bare (100) face of TiN, surface Ti atom (bonded to 5 N, and to N of the adsorbate; level with the adsorbate-free surface's top heavy atom; one of 2 alike) beside intact adsorbed Zr(NMe2)4, coverage 0.86 per nm² by r2SCAN on r2SCAN+rVV10 geometries -> ground-state q_Bader(Ti) 1.86 e, Bader charge of Ti with the core hole (hole charge included) 1.48 e, CLS_max − CLS_min for Ti 2p3/2 over like atoms (initial state) 0.05 eV
clean C54-TiSi2(001), surface Ti atom (bonded to 8 Si, and to Cl and Si of the adsorbate; 0.1 Å above the adsorbate-free surface's top heavy atom; one of 2 alike) beside reacted Si2Cl6 (split into Cl2Si2 (on Si and Ti), 3 × Cl (on Ti) and Cl (on Si and Ti)), coverage 0.64 per nm² by r2SCAN on r2SCAN+rVV10 geometries (remark: the thin slab distorts; the surface is metastable, as it has a lower form; other products may be lower) -> ground-state q_Bader(Ti) 1.39 e, Bader charge of Ti with the core hole (hole charge included) 0.99 e, CLS_max − CLS_min for Ti 2p3/2 over like atoms (initial state) 0.08 eV